Computed values

With AMSET without the carriers' screening of phonons (r2SCAN's bands fitted to HSE06's, with spin-orbit coupling), we obtain for monoclinic SbAsTe3 (space group C2/m, no. 12) (temperature: 600, bands: hse06, carriers: electrons, doping: 19) a share of polar phonons in the pure crystal's scattering of electrons at 600 K of 84 %, a rate at which polar phonons scatter electrons in the pure crystal at 600 K of 56.4 per ps, a conductivity with 10¹⁹ electrons per cm³ at 600 K by AMSET of 156 S/cm and a Seebeck coefficient with 10¹⁹ electrons per cm³ at 600 K by AMSET of -328 μV/K.